Computed values

Q: What does LAK on r2SCAN geometries give for GaAlAs2 in the P-4m2 structure with 3.12% substitution of Ga by Si (3.4×10²⁰ cm⁻³) (ordered-alloy model without spin-orbit coupling, periodic arrangement of neutral dopant atoms, undoped bulk r2SCAN cell dimensions) (remark: not checked against measurements; the sampled k-points may miss some valleys)?
A: The EF − E_CBM of the pure host at equal electron concentration with a homogeneous compensating background charge is 0.313 eV.